According to TASK, CdZn4S4Se (R3m) has an effective mass of electrons of 0.23 m0. At the BLYP level, tetragonal Ca10CuAg (I4/mmm, no. 139) shows a near-Fermi-level density of states (DOS, window half-width ≈ 0.4 eV) of 1.130 states/eV per atom.